DFT results

When GaIr2Ca2Ge (P4mm) is calculated with MACE-MPA-0 (machine-learned potential), the bulk modulus is 65 GPa.